titanium at the coincidence interface of copper (111) with silicon-terminated 3C-SiC(111), site of lowest segregation energy, one solute atom per 0.72 nm², near-coincidence match of 13:9 surface cells, in-plane rotation 13.9°, misfit accommodated by straining SiC -1.4% and -1.4%
functional: DFT (r2SCAN)
remark: an idealized interface, with no sites tried inside the SiC
shortest Ti-C distance from the solute: 2.51 Å
shortest Ti-Cu distance from the solute: 2.53 Å
shortest Ti-Si distance from the solute: 2.64 Å
Bader charge of the Ti solute: 1.39 e
Hirshfeld magnetic moment of the Ti solute: 0.00 μB
Voronoi volume of the Ti solute: 12.7 Å³